| crystal | space group | theory | near-Fermi-level density of states (DOS, window half-width ≈ 0.4 eV) [states/eV per atom] |
|---|---|---|---|
| RuSc | R3̄m | r2SCAN | 0.830 |